First-principles data

r2SCAN meta-GGA run on RuSi [Pm-3m], dissolved In, element-rich limits at μi = μi(pure element) or where a vacancy formation energy reaches zero, other compounds neglected (remark: this method missed its lab check; may not be converged with the cell's size; this route is in doubt) finished: equilibrium activation energy Q for diffusion via Ru vacancies in the Ru-rich limit, measured from its lowest-energy site = 6.92 eV, activation energy for Ru-vacancy-mediated diffusion at equilibrium under Si-rich conditions, referenced to the most stable site = 6.11 eV
PBEsol on r2SCAN geometries run on Ru2Al3 [I4/mmm], dissolved Ca, element-rich limits at μi = μi(pure element) or where a vacancy formation energy reaches zero, other compounds neglected (remark: the same calculation in r2SCAN missed its lab check) finished: equilibrium activation energy Q for diffusion via Ru vacancies in the Ru-rich limit, measured from its lowest-energy site = 6.37 eV, activation energy for Ru-vacancy-mediated diffusion at equilibrium under Al-rich conditions, referenced to the most stable site = 3.10 eV
r2SCAN meta-GGA run on RuTi [Pm-3m], dissolved Pd, rich limits set by the pure elements or spontaneous vacancies, ignoring other compounds (remark: this method missed its lab check; this route is in doubt) finished: equilibrium activation energy Q for diffusion via Ru vacancies in the Ru-rich limit, measured from its lowest-energy site = 7.07 eV, activation energy for Ru-vacancy-mediated diffusion at equilibrium under Ti-rich conditions, referenced to the most stable site = 5.14 eV
optB86b-vdW on r2SCAN geometries run on RuAl [Pm-3m], dissolved Y, element-rich limits at μi = μi(pure element) or where a vacancy formation energy reaches zero, other compounds neglected (remark: the same calculation in r2SCAN missed its lab check; this route is in doubt) finished: equilibrium activation energy Q for diffusion via Ru vacancies in the Ru-rich limit, measured from its lowest-energy site = 4.55 eV, activation energy for Al-vacancy-mediated diffusion at equilibrium under Ru-rich conditions, referenced to the most stable site = 5.23 eV, activation energy for Ru-vacancy-mediated diffusion at equilibrium under Al-rich conditions, referenced to the most stable site = 2.34 eV, equilibrium activation energy Q for diffusion via Al vacancies in the Al-rich limit, measured from its lowest-energy site = 8.04 eV